Zr2S3Se, 2D form / rVV10 / energy of formation -1.50 eV/atom